Compound; Theory; Remark; Upper-bound log10 k(p→∞) at 200 °C, with k in s⁻¹; Upper-bound log10 k(p→∞) at 300 °C, with k in s⁻¹; Upper-bound log10 k(p→∞) at 400 °C, with k in s⁻¹
gas-phase reaction [AlH2(NH2)]2 → 2 AlH2(NH2); a collision-limit estimate on ωB97M(2)//PBE0-D3(BJ); not checked against measurements; -6.4; -1.9; 1.2